First-principles data

tetragonal LaCu2AsP [I4mm, no. 107] | r2SCAN | electronic DOS in a window of about ±0.2 eV centered on the Fermi energy: 0.324 states/eV per atom | unscreened plasma energy averaged over polarisation directions: 4.282 eV | in-plane Drude plasma frequency: 3.572 eV | ħω_p,c: 5.429 eV | bulk resistivity × MFP, directional mean: 18.28 10⁻¹⁶ Ω m² | bulk resistivity × MFP, basal plane: 24.34 10⁻¹⁶ Ω m²
MgLu2CoO6 [R-3] | vdW-DF | electronic DOS in a window of about ±0.2 eV centered on the Fermi energy: 0.544 states/eV per atom | spin polarization near the Fermi level: -99.24 % | max. atomic spin moment ms: 0.762 Bohr magnetons
rhombohedral BaPdAlGa [R3m, no. 160] | r2SCAN+SOC | electronic DOS in a window of about ±0.2 eV centered on the Fermi energy: 0.723 states/eV per atom | Fermi-surface average of vF: 3.854 10⁵ m/s
dhcp Pd [P63/mmc], +0.8% uniaxial strain along [11-20] | vdW-DF-cx | electronic DOS in a window of about ±0.2 eV centered on the Fermi energy: 2.167 states/eV per atom | Fermi-surface average of vF: 2.361 10⁵ m/s | strain-induced change in total energy: 0.377 meV atom⁻¹ | uniaxial normal stress (compression negative): 0.967 GPa
Ga4N3As [P3m1] | AM05 | electronic DOS in a window of about ±0.2 eV centered on the Fermi energy: 0.110 states/eV per atom
Ca4GaP [P4/mmm] | PBEsol | electronic DOS in a window of about ±0.2 eV centered on the Fermi energy: 0.529 states/eV per atom | isotropic shear modulus μ (Hill approximation): 19.58 GPa | VRH Young's modulus: 49.88 GPa | elastic stiffness c11: 58.35 GPa | elastic stiffness c12: 38.00 GPa | elastic stiffness c13: 14.49 GPa
orthorhombic TaNb2Ge6 [C222, no. 21] | LDA | electronic DOS in a window of about ±0.2 eV centered on the Fermi energy: 0.396 states/eV per atom
cubic La3GaC [Pm-3m, no. 221] | WC | electronic DOS in a window of about ±0.2 eV centered on the Fermi energy: 0.778 states/eV per atom